Calculated properties

## HfZrN (P3m1)
linear response in PBEsol results
electron-phonon coupling constant λ: 0.71

## LaRhSiH (P4/nmm)
linear response in PBEsol results
electron-phonon coupling constant λ: 0.39

## KRu2As2 (I4/mmm)
linear response in PBEsol results
electron-phonon coupling constant λ: 0.26

## Li2MgIn (Fm-3m)
linear response in PBEsol results
electron-phonon coupling constant λ: 0.38